| formula | symmetry | system | theory | remark | result |
|---|---|---|---|---|---|
| monoclinic hafnium oxide | #14 | nitrogen-on-oxygen substitution, O site type: 3 × Hf at mean 2.08 Å, spin polarization 1 μB at q = +2 and 0 μB at q = +1, metastable minimum used for q = +1 | DD-r²SCAN + one-dimensional multiphonon theory with HSE06 coupling | it has rearranged away from the named sites; one charge is never the lowest (negative U); the host also self-traps holes; from an extrapolated curve; other routes probably dominate; depends on where the coupling is taken; such values missed their lab check badly, and real capture can be far faster | direct multiphonon capture cross-section at 300 K (hole capture at charge +1) 5.9e-20 cm² |
| 4H-silicon carbide | - | beryllium-on-silicon substitution, h configuration on the Si sublattice, M(q = 0) = 2 μ_B, M(q = -1) = 1 μ_B | HSE06 + one-dimensional multiphonon theory | the spin is unsure; the carrier changes its orbital on the way; from an extrapolated curve; near or past the s-wave limit, so it only shows fast capture; such values missed their lab check badly, and real capture can be far faster | direct multiphonon capture cross-section at 300 K (hole capture at charge -1) 1.6e-12 cm²; direct multiphonon capture cross-section at 150 K (hole capture at charge -1) 3.2e-12 cm²; direct multiphonon capture cross-section at 450 K (hole capture at charge -1) 1e-12 cm²; direct multiphonon capture coefficient at 300 K (hole capture at charge -1) 1.5e-05 cm³/s; activation energy of the capture cross-section near 300 K (hole capture at charge -1) -0.03 eV |
| beta-Si3N4 | P63/m | Si on N's site next to a vacancy of N, on the N site with 3 Si neighbours at a mean 1.74 Å and the N site with 3 Si neighbours at a mean 1.74 Å, net spin 1 μB at charge -1 and 0 μB at charge -2 | r²SCAN + one-dimensional multiphonon theory with HSE06 coupling | one charge is never the lowest (negative U); from an extrapolated curve; other routes probably dominate; such values missed their lab check badly, and real capture can be far faster | direct multiphonon capture cross-section at 300 K (hole capture at charge -2) 6.4e-24 cm² |
| beta-gallium oxide | - | vacant gallium site, Ga site type: 4 × O at mean 1.84 Å, spin polarization 2 μB at q = -1 and 1 μB at q = -2, metastable minimum used for q = -1 | HSE06 + one-dimensional multiphonon theory | one charge is never the lowest (negative U); the carrier changes its orbital on the way; from an extrapolated curve; such values missed their lab check badly, and real capture can be far faster | direct multiphonon capture cross-section at 300 K (electron capture at charge -1) 2.2e-20 cm²; direct multiphonon capture cross-section at 150 K (electron capture at charge -1) 1.1e-21 cm²; direct multiphonon capture cross-section at 450 K (electron capture at charge -1) 1.8e-19 cm²; direct multiphonon capture coefficient at 300 K (electron capture at charge -1) 5e-13 cm³/s; activation energy of the capture cross-section near 300 K (electron capture at charge -1) 0.13 eV |
| zinc-blende Si0.5Ge0.5 | #216 | vacant silicon site, ordered alloy, total magnetic moment 2 μB for q = 0 and 3 μB for q = -1, metastable configuration for q = 0 | r²SCAN + one-dimensional multiphonon theory with HSE06 coupling | the spin is unsure; from an extrapolated curve; other routes probably dominate; such values missed their lab check badly, and real capture can be far faster | direct multiphonon capture cross-section at 300 K (electron capture at charge 0) 9.7e-24 cm²; direct multiphonon capture cross-section at 300 K (hole capture at charge -1) 9.9e-18 cm² |
| wurtzite gallium nitride | - | vacancy–manganese defect pair (Va(Ga)–Mn(Ga)), net magnetization 4 μB (q = +1), 5 μB (q = 0) | r²SCAN + one-dimensional multiphonon theory with HSE06 coupling | the spin is unsure; a lower electronic state was found; from an extrapolated curve; other routes probably dominate; such values missed their lab check badly, and real capture can be far faster | direct multiphonon capture cross-section at 300 K (electron capture at charge +1) 2.7e-19 cm² |
| zinc-blende boron arsenide | - | vacant boron site, net magnetization 1 μB (q = -2), 0 μB (q = -3) | HISS + one-dimensional multiphonon theory with HSE06 coupling | such values missed their lab check badly, and real capture can be far faster | direct multiphonon capture cross-section at 300 K (electron capture at charge -2) 1.4e-20 cm² |
| ZB indium phosphide | - | oxygen-on-phosphorus substitution, net magnetization 0 μB (q = +1), 1 μB (q = 0) | DD-r²SCAN + one-dimensional multiphonon theory with HSE06 coupling | such values missed their lab check badly, and real capture can be far faster | direct multiphonon capture cross-section at 300 K (electron capture at charge +1) 3.9e-14 cm² |
| quartz (silica) | #154 | vacancy–boron defect pair (Va(O)–B(Si)), M_tot = 0 μ_B at q = +1, M_tot = 1 μ_B at q = 0, metastable state at q = 0 | r²SCAN + one-dimensional multiphonon theory with HSE06 coupling | one vibration describes it poorly; from an extrapolated curve; near or past the s-wave limit, so it only shows fast capture; such values missed their lab check badly, and real capture can be far faster | direct multiphonon capture cross-section at 300 K (electron capture at charge +1) 2.5e-15 cm² |
| diamond cubic silicon | - | copper interstitial defect, net magnetization 0 μB (q = +1), 1 μB (q = 0) | HSE06 + one-dimensional multiphonon theory | depends on the cell's size; other routes probably dominate; such values missed their lab check badly, and real capture can be far faster | direct multiphonon capture cross-section at 300 K (electron capture at charge +1) 4.1e-15 cm²; direct multiphonon capture cross-section at 150 K (electron capture at charge +1) 5.2e-15 cm²; direct multiphonon capture cross-section at 450 K (electron capture at charge +1) 4.1e-15 cm²; direct multiphonon capture coefficient at 300 K (electron capture at charge +1) 8.4e-08 cm³/s; activation energy of the capture cross-section near 300 K (electron capture at charge +1) 0.00 eV |
| InGaZnO4 (IGZO) | #10 | mercury-on-gallium substitution, no cation disorder, net spin moment per supercell 0 μB in charge state +1 and 1 μB in charge state 0 | HISS + one-dimensional multiphonon theory with HSE06 coupling | a lower electronic state was found; such values missed their lab check badly, and real capture can be far faster | direct multiphonon capture cross-section at 300 K (hole capture at charge 0) 8.5e-17 cm² |
| CuAu-I ordered In0.5Ga0.5As | #115 | iridium-on-gallium substitution, net magnetization 0 μB (q = +2), 1 μB (q = +1) | r²SCAN + one-dimensional multiphonon theory with HSE06 coupling | one charge would lose its carrier to a band; such values missed their lab check badly, and real capture can be far faster | direct multiphonon capture cross-section at 300 K (hole capture at charge +1) 2.1e-16 cm² |